Y3NbO7 (C2221), at 300 K
functional: r2SCAN
cubic-to-harmonic force ratio in percent at classical thermal displacements: 14
4ph percentage of the scattering rate of heat-carrying modes: 25
tunnelling contribution as a percentage of thermal conductivity: 33

KPrGeSe4 (P21)
functional: r2SCAN+rVV10
remark: without LO-TO splitting
top zone-centre optical mode: 304 1/cm